Calculations on rhombohedral ordered ZnSn$_{0.5}$Ge$_{0.5}$O$_{3}$ [R3, #146] with DFT (r2SCAN) (remark: doubtful) yield a directional harmonic mean hole mass ⟨1/m$_{h}$*⟩⁻¹ of 2.502 m_e.

Calculations on orthorhombic ordered SrHf$_{0.5}$Ti$_{0.5}$O$_{3}$ [Pmm2, #25] (+2% uniaxial strain along [010], other dimensions held) with DFT (PBEsol) (remark: doubtful) yield a directional harmonic mean hole mass ⟨1/m$_{h}$*⟩⁻¹ of 1.473 m_e.